Computed values

Crystal & Symmetry & System & Method & Remark & WF [eV] & experiment \\
\hline
Re (rhenium) & P6$_3$/mmc, no. 194 & (0001) facet, 11.2 Å thick film & WC & - & 5.17 & Re (hcp, P63/mmc): work function = 5.5 eV ((0001) face, highest reported value) \\
AuPd & P4/nmm, no. 129 & (100) facet, 7.2 Å thick film & LDA & - & 5.38 & - \\
Sb$_4$PTe$_5$ & - & two-dimensional crystal, far configuration & r2SCAN & doubtful & 5.26 & - \\
alpha-moly disilicide & - & (001) facet, 11.7 Å thick film & LDA & - & 4.54 & MoSi2 (I4/mmm): work function = 4.73 eV \\
ZrTa$_2$N$_3$ & P$\bar{6}$2m, no. 189 & (10$\bar{1}$0) facet, 9.2 Å thick film & optB88-vdW & - & 5.17 & - \\
NiPtSi$_2$ & Pmn2$_1$, no. 31 & (100) facet, 5.2 Å thick film & PBEsol & - & 4.77 & - \\
NbTaP$_4$ & Cm, no. 8 & (010) facet, 8.1 Å thick film & PBEsol & - & 4.49 & - \\
galena (PbS) & Fm-3m & (110) surface, 6.4 Å film & PBE & - & 4.27 & PbS (Fm-3m): work function = 4.8 eV \\
Si3Ge2C3 & Fmm2 & (110) surface, 11.9 Å film & MS2 & - & 4.86 & - \\
C16 Zr2Ni & I4/mcm & (101) surface, 4.0 Å film & r2SCAN & - & 3.55 & - \\
GaInSSe & - & Pb substitutional on In in a sheet, substitution level 1/9 & PBEsol & doubtful & 4.58 & - \\
TiS (titanium monosulphide) & P$\bar{6}$m2, no. 187 & (11$\bar{2}$0) facet, 11.2 Å thick film & PBE & - & 3.51 & - \\
NiB & Cmcm & (001) surface, 7.4 Å film & PBEsol & - & 5.25 & - \\
CrO2 & - & (100) film, about 9 Å thick, with Se for the outermost O & PBE & - & 5.37 & - \\
L21 InCu$_2$Lu & - & (110) facet, 6.8 Å thick film & PBE+D3(BJ) & - & 3.84 & - \\
Rh (elemental rhodium) & - & (001) facet, 23.0 Å thick film & PBE & - & 5.08 & Rh (Fm-3m): work function = 4.7 eV \\
eta-Sn$_4$Au & Ccce, no. 68 & (001) facet, 9.8 Å thick film & vdW-DF & - & 4.15 & - \\
WTaO$_4$ & Cmmm, no. 65 & (100) facet, 3.5 Å thick film & PBEsol & - & 6.08 & - \\
MoW & Cmmm, no. 65 & (010) facet, 4.5 Å thick film & PBE & - & 4.50 & - \\
Sn$_2$VS$_6$ & C2/m, no. 12 & two-dimensional crystal, number of layers: 2 & PBE+D3(BJ) & - & 5.89 & - \\
Sb$_4$Se$_3$Te$_3$ & - & Cl substitutional on Te (site 3 of 3) in a sheet, substitution level 1/6 & TPSS & doubtful & 4.36 & - \\
CrB$_4$ (chromium tetraboride) & Immm, no. 71 & (110) facet, 4.8 Å thick film & r2SCAN+rVV10 & doubtful & 5.29 & - \\
L12 PdAu3 & Pm-3m & (111) surface, 9.3 Å film & LDA & - & 5.65 & - \\
ScLuP$_2$ & P4/mmm, no. 123 & (110) facet, 5.4 Å thick film & PBEsol & doubtful & 4.17 & - \\